crystal & space group & system & theory & result \\
\hline
Rb2HgSe2 & C2/m & in the Cs2HgSe2 lattice & GW (G0W0 from HSE06) & theoretical VBM–CBM gap 3.4 eV \\
Al2HfVN4 & R3m & - & SevenNet-l3i5 (machine-learned potential) & single-crystal elastic constant C44 116.0 GPa; νH 0.352; longitudinal sound velocity vl (polycrystalline) 7.691 km s⁻¹; polycrystalline transverse sound velocity 3.671 km s⁻¹; Debye characteristic temperature from elastic data 579.2 K \\
Mg4Zn3CdS8 & C2 & - & LDA & average electron effective mass 0.20 m₀ \\
Y3RhPd2Ga3 & P-62m & in the Sc3RhPd2Ga3 lattice & r²SCAN & N(E) within ~0.2 eV of EF 0.543 states/eV per atom \\